Simulation summary

Formula & Case & Functional & Remark & Mean ICOHP of the intact back bonds to F before the modification (lifted surface Al bonded to 1 F of the added atoms) [eV] & Mean ICOHP of the intact back bonds to F after the modification (lifted surface Al bonded to 1 F of the added atoms) [eV] \\
\hline
rearranged form of fluorinated α-Al2O3(1-102), with terminal F and bridging F, after replacing 3.3 O per nm² by 2 F each & 1.22 nm² surface cell & r2SCAN+rVV10 & a rebuilt layer, which a real surface needn't reach; from a provisional projection & -4.90 & -5.19 \\